First-principles data

Task: estimate the HSE06+D3 result for LiScCl4 (P2/m, No. 10).
Answer: ⟨dNN⟩ (Cl site, 3-fold coordination) 2.530 angstrom

Q: What does HSE06+D3 give for BiSbTe2Cl2 (Pm, No. 6)?
A: The ⟨dNN⟩ (Cl site, 3-fold coordination) is 2.942 angstrom.

Task: estimate the r²SCAN+D3(BJ) result for La4AsPCl4 (C2/m).
Answer: ⟨dNN⟩ (Cl site, 3-fold coordination) 2.948 angstrom

Task: estimate the r²SCAN+D3(BJ) result for NbCdCl4 (C2/m, No. 12).
Answer: ⟨dNN⟩ (Cl site, 3-fold coordination) 2.782 angstrom